La₃NPBi (space group P2₁/m), (010)-oriented surface, 4.3 Å thin film
functional: r²SCAN+SOC
calculated bandgap energy: 0.47 eV

LaNi₃Zn₂ (space group P6/mmm), neutral Zn-on-La antisite, 36 atoms per supercell
functional: DFT-HSE06
density of states within about 0.4 eV of the Fermi energy: 0.327 states/eV per atom

ordered Mg₀.₅Zn₀.₅O (space group Pmc2₁), neutral H interstitial, 32-atom supercell, elemental reference states
functional: MACE-MPA-0 (machine-learned potential)
defect formation enthalpy ΔH_f: 1.02 eV

SrPd₂Ge₂ (space group I4/mmm), Sr-site Ba, site fraction 1/5
functional: DFT-r2SCAN
a-axis lattice constant: 4.417 angstrom
cell parameter along the c axis: 10.39 angstrom
mean dopant–neighbour distance over the 18 closest atoms: 3.474 angstrom
ΔV_atom/V_atom: 1.796 %

Li₂HgSiSe₄ (space group I4̄2m), neutral Se-site vacancy, 32-atom supercell, elemental reference states
functional: SevenNet-l3i5 (machine-learned potential)
defect formation enthalpy ΔH_f: 2.24 eV

SrMgSe₂ (space group R3̄m), (101̄0)-oriented surface, 9.5 Å thin film
functional: DFT (LDA)
remark: doubtful: the cells may differ in a second way, such as a distortion that only some of them made, so their differences needn't come from the stated change
E_vac − E_VBM: 4.60 eV

Al₆N₂P₃As (space group Cm), neutral P-site vacancy (site 2 of 3), 36 atoms per supercell
functional: DFT-HSE06
calculated largest gap near E_F: 0.716 eV
calculated E_gap (HOMO-LUMO): 0.000 eV

Cu2MoCl6 (space group R-3), sheet, 1 layer
functional: HSE06+D3(BJ)
magnetic moment per atom: 0.22 μ_B/atom

TiNbWAl (space group F4̄3m), (110)-oriented surface, 11.2 Å thin film
functional: DFT-HSE06
E_vac − E_F: 4.66 eV

Ag5RhCo6Al4 (space group Fmm2)
functional: DFT-HSE06
calculated bandgap energy: 0.00 eV

IrRh4, (110) film, about 8 Å thick ({210} on the underlying cubic axes)
functional: DFT-HSE06
density of states within about 0.2 eV of the Fermi energy: 0.994 states/eV per atom

Si8C7Ge (space group F-43m)
functional: DFT-HSE06
calculated E_gap (HOMO-LUMO): 0.000 eV

SrAu₂Zn₂ (space group I4/mmm), (100)-oriented surface, 8.4 Å thin film
functional: OFR2
remark: doubtful
density of states within about 0.2 eV of the Fermi energy: 0.424 states/eV per atom

orthorhombic perovskite calcium titanate, Ca-site Ce, site fraction 1/8
functional: TM
remark: doubtful
total spin magnetic moment of the cell: 0.442 Bohr magnetons
maximum atom-resolved spin moment: 0.735 Bohr magnetons

Ba₂ZrGeO₆ (space group Fm3̄m), Ge-site Al, site fraction 1/4
functional: DFT-r2SCAN
remark: doubtful
total spin magnetic moment of the cell: 0.332 Bohr magnetons
maximum atom-resolved spin moment: 0.031 Bohr magnetons

Y₂Cd₂AlGa (space group Amm2)
functional: BEEF-vdW
remark: doubtful: it includes the strain energy of another functional's geometry
ΔH_mix relative to YCdAl (P63/mmc) and YCdGa (P63/mmc): 0.319 meV per atom